Relaxed structures from a DFT study of Fe on Si's site at the C core of the 90° Shockley partial in SiC (F-43m)

They can include metastable forms and reference structures, such as a clean host or a free molecule. Learned potentials proposed many of the starting structures, and made any amorphous part.

The defect in the dipole's cell (C288FeSi287, net moment 4 μB), relaxed in r2SCAN:
576
Lattice="15.0888 -15.1411 0.0158 16.9147 15.1411 -0.0209 0 0 12.3218" pbc="T T T"
Si 17.458 -12.287 0.012
C 12.057 -10.411 0.011
Si 13.839 -9.776 0.01
C 8.443 -7.881 0.018
C 13.823 -7.881 0.007
Si 15.607 -7.254 0.005
C 15.643 -5.363 0.005
Si 22.679 -4.819 0.012
Si 6.6 -4.695 0.011
Si 17.431 -4.736 0.002
C 22.688 -2.982 0.012
C 27.832 -2.902 0.008
C 6.525 -2.804 0.006
C 17.539 -2.846 0
Si 2.875 -2.196 0.011
Si 14.033 -2.196 0.002
C 2.618 -0.309 0.033
C 14.295 -0.312 0.003
Si 0.814 0.321 0.005
Si 6.052 0.36 0.017
C 16.278 2.212 -0.003
C 27.277 2.166 0.007
Si 18.08 2.842 -0.005
Si 29.051 2.836 -0.005
Si 12.824 2.901 -0.001
C 18.153 4.733 0
C 23.551 4.679 0.031
C 12.866 4.768 0.004
Si 25.353 5.331 0.007
Si 14.628 5.381 0.001
Si 19.95 5.353 0.006
C 9.337 7.243 -0.005
C 14.634 7.259 0.004
C 19.966 7.252 0.003
Si 11.097 7.864 0.017
Si 16.399 7.889 -0.001
Si 21.755 7.887 0.008
C 11.067 9.734 0.042
C 16.361 9.776 -0.005
C 21.73 9.789 -0.003
Si 12.816 10.366 0.004
Si 18.126 10.409 -0.008
C 18.03 12.298 -0.015
Si 14.467 12.911 -0.019
Fe 24.488 -2.244 0.149
Si 10.915 0.502 0.137
Si 23.546 2.752 0.07
C 25.186 -0.451 0.725
Si 8.815 0.505 1.165
C 26.658 -0.447 1.35
C 9.41 -2.732 1.448
C 13.056 -12.932 1.55
C 14.739 -10.405 1.549
C 20.031 -10.37 1.53
Si 16.507 -9.772 1.547
C 11.13 -7.884 1.548
C 16.489 -7.885 1.545
C 21.774 -7.885 1.536
Si 12.93 -7.252 1.548
Si 18.26 -7.254 1.543
Si 23.544 -7.294 1.549
C 12.966 -5.351 1.547
C 18.288 -5.372 1.543
C 7.55 -5.297 1.548
Si 20.064 -4.761 1.541
Si 9.367 -4.66 1.508
Si 14.771 -4.729 1.545
C 20.149 -2.875 1.54
C 14.879 -2.836 1.547
Si 21.941 -2.297 1.548
Si 11.338 -2.15 1.526
Si 16.697 -2.205 1.538
C 22.199 -0.4 1.485
C 16.938 -0.318 1.525
Si 18.764 0.309 1.497
Si 30.184 0.315 1.515
C 3.261 2.227 1.534
C 13.648 2.222 1.54
C 18.962 2.198 1.528
C 8.449 2.319 1.465
Si 20.797 2.801 1.534
Si 4.983 2.902 1.516
Si 10.2 2.948 1.523
Si 15.425 2.851 1.54
C 15.495 4.739 1.541
C 20.848 4.707 1.544
C 26.246 4.668 1.542
C 10.219 4.797 1.536
Si 6.697 5.399 1.507
Si 11.987 5.387 1.542
Si 17.275 5.369 1.54
C 17.29 7.26 1.54
C 22.667 7.251 1.55
Si 13.744 7.878 1.544
Si 19.07 7.89 1.54
C 13.709 9.755 1.544
C 19.04 9.787 1.536
Si 15.459 10.397 1.534
Si 20.82 10.43 1.535
C 15.369 12.284 1.522
Si 17.109 12.931 1.523
C 16.893 14.822 1.521
Si 14.818 -12.294 1.552
Si 11.134 -9.8 1.553
Si 7.545 -7.23 1.56
C 23.531 -5.446 1.556
Si 25.262 -4.802 1.605
C 3.825 -2.814 1.556
Si 26.961 -2.293 1.551
Si 5.61 -2.145 1.568
C 5.338 -0.258 1.613
C 11.757 -0.298 1.588
Si 3.482 0.342 1.564
Si 13.501 0.33 1.558
Si 26.279 2.731 1.557
Si 22.655 5.328 1.569
C 11.984 7.252 1.551
C 24.389 2.108 1.661
C 25.241 -2.927 1.775
Si 23.933 0.225 1.914
C 9.093 -0.277 2.893
Si 8.601 -2.103 3.021
C 29.296 -0.331 3.021
Si 21.347 0.259 3.016
Si 27.438 0.282 2.984
Si 7.579 2.947 3.014
C 7.58 4.801 3.041
C 15.717 -12.926 3.091
Si 17.466 -12.287 3.093
C 12.054 -10.417 3.091
C 17.396 -10.403 3.087
Si 13.837 -9.779 3.088
Si 19.15 -9.762 3.08
C 8.442 -7.883 3.097
C 13.824 -7.885 3.086
C 19.13 -7.89 3.082
Si 15.608 -7.256 3.085
Si 20.894 -7.276 3.079
Si 10.237 -7.229 3.085
C 15.644 -5.366 3.084
C 20.9 -5.419 3.084
C 10.256 -5.301 3.071
Si 22.664 -4.847 3.094
Si 12.08 -4.702 3.086
Si 17.43 -4.736 3.082
Si 6.652 -4.637 3.094
C 22.668 -3.021 3.101
C 27.845 -2.897 3.096
C 12.164 -2.804 3.095
C 17.533 -2.849 3.079
C 6.646 -2.669 3.092
Si 2.867 -2.199 3.089
Si 14.024 -2.19 3.089
Si 19.325 -2.227 3.075
C 2.626 -0.308 3.088
C 14.298 -0.306 3.11
C 19.552 -0.338 3.053
Si 0.827 0.323 3.073
Si 10.865 0.348 3.09
Si 16.106 0.324 3.084
C 11.015 2.239 3.058
C 16.286 2.213 3.077
C 21.662 2.15 3.096
C 27.252 2.175 3.075
C 5.823 2.35 3.068
Si 18.088 2.84 3.073
Si 29.04 2.827 3.065
Si 12.789 2.858 3.074
C 12.845 4.739 3.08
C 18.159 4.735 3.078
C 23.548 4.681 3.13
Si 25.354 5.33 3.089
Si 9.342 5.401 3.072
Si 14.617 5.366 3.08
Si 19.957 5.357 3.083
C 14.627 7.248 3.081
C 9.336 7.255 3.08
C 19.977 7.263 3.08
Si 11.1 7.861 3.091
Si 16.394 7.884 3.079
Si 21.771 7.905 3.085
C 11.079 9.725 3.113
C 16.358 9.771 3.074
C 21.762 9.828 3.076
Si 12.823 10.367 3.087
Si 18.123 10.406 3.073
C 18.025 12.295 3.064
Si 14.466 12.919 3.055
Si 6.015 0.5 3.215
Si 23.535 2.757 3.191
Si 24.338 -2.331 3.301
C 23.831 -0.507 3.766
Si 8.108 0.51 4.25
C 22.295 -0.501 4.417
C 8.439 2.32 4.549
C 13.043 -12.936 4.626
Si 14.812 -12.299 4.63
C 14.736 -10.408 4.629
C 20.03 -10.365 4.63
Si 11.151 -9.777 4.631
Si 16.505 -9.774 4.627
C 11.14 -7.871 4.624
C 16.488 -7.888 4.626
C 21.777 -7.881 4.619
Si 18.258 -7.256 4.622
Si 23.546 -7.283 4.636
Si 7.544 -7.231 4.638
Si 12.935 -7.246 4.625
C 12.971 -5.35 4.622
C 18.284 -5.377 4.623
C 23.542 -5.429 4.643
C 7.549 -5.301 4.633
Si 20.057 -4.769 4.622
Si 9.364 -4.662 4.623
Si 14.774 -4.729 4.623
C 20.127 -2.895 4.622
C 3.808 -2.833 4.623
C 14.884 -2.84 4.623
C 9.402 -2.734 4.619
Si 21.894 -2.33 4.617
Si 26.958 -2.268 4.631
Si 16.697 -2.205 4.62
Si 5.575 -2.146 4.628
C 26.736 -0.375 4.551
C 16.942 -0.319 4.619
Si 3.421 0.334 4.647
Si 13.437 0.342 4.646
Si 18.746 0.313 4.601
Si 30.164 0.311 4.577
C 3.255 2.228 4.623
C 13.636 2.224 4.619
C 18.951 2.203 4.616
Si 15.423 2.848 4.616
Si 20.777 2.816 4.622
Si 26.344 2.814 4.643
Si 4.98 2.908 4.62
Si 10.195 2.902 4.596
C 15.492 4.736 4.619
C 20.841 4.718 4.627
C 26.281 4.716 4.625
C 10.215 4.768 4.606
Si 6.699 5.399 4.593
Si 11.981 5.376 4.621
Si 17.274 5.365 4.618
C 11.982 7.245 4.629
C 17.288 7.256 4.619
C 22.664 7.259 4.631
Si 13.745 7.872 4.622
Si 19.069 7.885 4.62
C 13.712 9.746 4.621
C 19.036 9.779 4.613
Si 15.46 10.397 4.613
Si 20.814 10.421 4.614
C 15.369 12.287 4.601
Si 17.111 12.932 4.602
C 16.896 14.825 4.588
Si 25.296 -4.819 4.68
Si 11.295 -2.152 4.65
C 5.165 -0.284 4.682
C 11.576 -0.268 4.693
C 24.562 2.147 4.747
Si 22.648 5.341 4.651
C 25.276 -2.968 4.751
Si 24.993 0.267 4.969
C 7.827 -0.285 5.96
Si 8.32 -2.138 6.093
C 19.633 -0.339 6.105
C 29.364 -0.338 6.128
Si 21.511 0.259 6.055
Si 27.57 0.264 6.088
C 21.692 2.157 6.141
C 5.875 2.255 6.144
Si 7.589 2.933 6.101
C 7.579 4.788 6.126
Si 9.344 5.386 6.146
C 18.031 12.298 6.146
Si 14.472 12.908 6.143
C 15.711 -12.926 6.172
Si 17.46 -12.285 6.173
C 12.055 -10.413 6.173
C 17.395 -10.398 6.168
Si 13.838 -9.777 6.171
Si 19.148 -9.744 6.162
C 8.442 -7.879 6.179
C 13.823 -7.882 6.168
C 19.136 -7.871 6.162
Si 15.607 -7.254 6.166
Si 20.905 -7.256 6.16
Si 10.241 -7.238 6.165
C 15.643 -5.363 6.165
C 20.925 -5.383 6.165
C 10.271 -5.327 6.151
Si 22.697 -4.787 6.181
Si 6.6 -4.695 6.172
Si 12.089 -4.714 6.162
Si 17.43 -4.735 6.163
C 22.749 -2.9 6.183
C 27.846 -2.914 6.165
C 6.525 -2.804 6.167
C 12.194 -2.822 6.16
C 17.534 -2.845 6.161
Si 2.875 -2.196 6.172
Si 14.033 -2.196 6.162
Si 19.331 -2.222 6.153
C 2.619 -0.309 6.194
C 14.295 -0.312 6.163
Si 0.815 0.322 6.167
Si 16.095 0.324 6.151
Si 6.052 0.36 6.178
C 16.279 2.212 6.158
C 27.27 2.16 6.171
C 11.072 2.347 6.152
Si 18.081 2.842 6.155
Si 23.545 2.759 6.231
Si 29.047 2.832 6.158
Si 12.824 2.901 6.158
C 18.154 4.733 6.161
C 23.55 4.684 6.192
C 12.866 4.768 6.162
Si 25.352 5.334 6.168
Si 14.628 5.38 6.161
Si 19.951 5.353 6.166
C 9.339 7.24 6.155
C 14.634 7.258 6.163
C 19.966 7.252 6.163
Si 11.102 7.853 6.175
Si 16.399 7.889 6.159
Si 21.755 7.887 6.169
C 11.08 9.715 6.2
C 16.361 9.775 6.155
C 21.73 9.789 6.158
Si 12.825 10.357 6.162
Si 18.126 10.409 6.153
Si 24.519 -2.319 6.33
Si 10.915 0.501 6.298
C 25.06 -0.495 6.775
Si 8.815 0.504 7.326
C 26.593 -0.493 7.484
C 9.41 -2.732 7.609
C 8.449 2.317 7.626
C 13.055 -12.934 7.71
Si 14.816 -12.295 7.712
C 14.739 -10.406 7.71
C 20.031 -10.369 7.69
Si 11.132 -9.802 7.714
Si 16.507 -9.772 7.708
C 11.13 -7.885 7.708
C 16.49 -7.885 7.706
C 21.775 -7.885 7.696
Si 12.929 -7.252 7.709
Si 18.26 -7.252 7.704
Si 23.545 -7.296 7.707
Si 7.544 -7.23 7.721
C 12.965 -5.351 7.708
C 18.289 -5.37 7.703
C 23.54 -5.449 7.714
C 7.549 -5.297 7.709
Si 20.064 -4.756 7.704
Si 9.367 -4.66 7.669
Si 14.77 -4.729 7.706
C 20.144 -2.871 7.698
C 3.825 -2.814 7.717
C 14.877 -2.836 7.708
Si 21.919 -2.275 7.711
Si 26.963 -2.331 7.714
Si 11.338 -2.15 7.687
Si 16.693 -2.204 7.7
Si 5.61 -2.145 7.729
C 22.175 -0.384 7.655
C 11.758 -0.298 7.749
C 16.936 -0.318 7.687
Si 3.483 0.342 7.725
Si 13.501 0.33 7.719
Si 18.761 0.31 7.661
Si 30.177 0.313 7.674
C 3.262 2.228 7.694
C 13.647 2.223 7.7
C 18.962 2.199 7.69
Si 26.271 2.73 7.717
Si 20.796 2.802 7.698
Si 4.984 2.902 7.677
Si 10.201 2.946 7.684
Si 15.425 2.852 7.701
C 15.494 4.739 7.702
C 20.847 4.708 7.706
C 26.245 4.668 7.702
C 10.22 4.794 7.696
Si 22.654 5.328 7.731
Si 6.697 5.4 7.667
Si 11.988 5.382 7.702
Si 17.274 5.368 7.701
C 11.987 7.243 7.712
C 17.289 7.26 7.701
C 22.667 7.252 7.712
Si 13.745 7.875 7.705
Si 19.07 7.89 7.701
C 13.711 9.752 7.706
C 19.039 9.786 7.697
Si 15.46 10.396 7.696
Si 20.82 10.43 7.696
C 15.372 12.282 7.684
Si 17.11 12.93 7.684
C 16.89 14.822 7.68
Si 25.289 -4.84 7.777
C 5.338 -0.258 7.774
C 24.386 2.11 7.822
C 25.261 -2.998 7.855
Si 23.923 0.237 8.036
C 9.093 -0.277 9.053
Si 27.408 0.266 9.129
C 17.395 -10.404 9.248
Si 13.835 -9.782 9.249
Si 19.149 -9.763 9.241
C 13.822 -7.887 9.247
C 19.13 -7.891 9.242
Si 15.606 -7.256 9.245
Si 20.893 -7.278 9.239
Si 10.236 -7.23 9.245
C 15.643 -5.366 9.244
C 20.899 -5.421 9.242
C 10.256 -5.302 9.232
Si 22.665 -4.852 9.247
Si 12.08 -4.703 9.248
Si 17.428 -4.737 9.242
C 22.67 -3.026 9.238
C 17.531 -2.849 9.239
Si 2.867 -2.199 9.25
Si 19.321 -2.226 9.236
Si 8.601 -2.104 9.182
C 2.626 -0.308 9.248
C 19.548 -0.338 9.218
C 29.283 -0.334 9.174
Si 0.827 0.323 9.231
Si 16.106 0.324 9.247
Si 21.343 0.261 9.185
C 11.015 2.238 9.22
C 16.286 2.213 9.239
C 27.246 2.165 9.229
C 5.823 2.349 9.229
Si 18.087 2.84 9.235
Si 29.035 2.821 9.223
Si 7.579 2.945 9.174
Si 12.789 2.857 9.236
C 12.845 4.738 9.243
C 18.159 4.735 9.239
C 7.58 4.798 9.201
Si 25.352 5.328 9.25
Si 9.342 5.397 9.231
Si 14.617 5.366 9.242
Si 19.957 5.357 9.245
C 9.337 7.248 9.238
C 14.626 7.248 9.245
C 19.976 7.263 9.242
Si 16.394 7.883 9.241
Si 21.771 7.904 9.247
C 16.357 9.771 9.237
C 21.762 9.828 9.237
Si 18.122 10.406 9.235
C 18.025 12.295 9.226
Si 14.465 12.918 9.216
C 15.717 -12.927 9.25
Si 17.466 -12.287 9.254
C 12.051 -10.421 9.251
C 8.442 -7.884 9.258
Si 6.652 -4.637 9.255
C 27.851 -2.9 9.26
C 12.164 -2.804 9.257
C 6.646 -2.67 9.253
Si 14.023 -2.19 9.251
C 14.297 -0.306 9.272
Si 10.865 0.348 9.252
C 21.66 2.151 9.262
C 23.547 4.679 9.294
Si 11.105 7.846 9.258
C 11.088 9.695 9.281
Si 12.821 10.362 9.252
Si 24.352 -2.355 9.401
Si 6.015 0.499 9.376
Si 23.534 2.753 9.352
C 23.847 -0.518 9.903
Si 8.108 0.51 10.411
C 22.31 -0.517 10.57
C 26.751 -0.376 10.72
Si 30.164 0.311 10.73
C 8.439 2.32 10.71
C 16.895 14.824 10.744
C 13.042 -12.937 10.784
Si 14.811 -12.3 10.789
C 14.735 -10.409 10.79
C 20.028 -10.368 10.79
Si 11.15 -9.78 10.791
Si 16.504 -9.776 10.788
C 11.139 -7.872 10.785
C 16.486 -7.889 10.786
C 21.774 -7.888 10.779
Si 18.256 -7.259 10.782
Si 23.544 -7.291 10.792
Si 7.543 -7.232 10.799
Si 12.935 -7.247 10.786
C 12.971 -5.351 10.783
C 18.281 -5.38 10.782
C 23.536 -5.441 10.796
C 7.549 -5.301 10.794
Si 20.055 -4.776 10.782
Si 25.286 -4.821 10.831
Si 9.364 -4.663 10.784
Si 14.774 -4.729 10.784
C 25.281 -2.984 10.821
C 20.127 -2.899 10.776
C 3.807 -2.833 10.785
C 14.885 -2.84 10.784
C 9.402 -2.734 10.78
Si 21.906 -2.351 10.767
Si 26.944 -2.268 10.79
Si 11.295 -2.153 10.812
Si 16.698 -2.205 10.782
Si 5.575 -2.146 10.789
C 5.164 -0.284 10.843
C 16.941 -0.319 10.782
Si 3.42 0.333 10.807
Si 13.437 0.342 10.808
Si 18.746 0.312 10.766
C 3.254 2.227 10.783
C 13.636 2.224 10.781
C 18.95 2.203 10.779
Si 15.423 2.848 10.777
Si 20.777 2.815 10.785
Si 26.344 2.807 10.803
Si 4.979 2.906 10.78
Si 10.194 2.902 10.758
C 15.492 4.736 10.781
C 20.841 4.717 10.79
C 26.279 4.711 10.785
C 10.215 4.768 10.768
Si 22.648 5.339 10.813
Si 6.698 5.395 10.752
Si 11.981 5.375 10.786
Si 17.274 5.365 10.78
C 11.982 7.242 10.798
C 17.288 7.256 10.78
C 22.664 7.258 10.793
Si 13.743 7.872 10.787
Si 19.069 7.886 10.781
C 13.709 9.748 10.789
C 19.036 9.779 10.774
Si 15.458 10.398 10.776
Si 20.814 10.421 10.775
C 15.368 12.287 10.763
Si 17.11 12.931 10.763
C 11.576 -0.268 10.855
C 24.562 2.131 10.914
Si 25.013 0.241 11.129
C 7.826 -0.285 12.122
Si 21.523 0.25 12.211
Si 27.6 0.279 12.243
C 15.709 -12.928 12.332
C 17.393 -10.402 12.329
Si 19.145 -9.749 12.323
C 19.129 -7.88 12.323
Si 20.897 -7.27 12.32
Si 10.241 -7.239 12.326
C 20.908 -5.408 12.323
C 10.271 -5.327 12.312
Si 12.09 -4.714 12.323
C 12.195 -2.822 12.322
Si 19.34 -2.226 12.314
Si 8.319 -2.138 12.254
C 19.641 -0.342 12.265
C 29.38 -0.335 12.287
Si 16.094 0.323 12.313
C 21.694 2.151 12.302
C 5.875 2.255 12.305
C 11.072 2.347 12.313
Si 7.588 2.933 12.262
C 7.579 4.788 12.287
Si 9.343 5.388 12.307
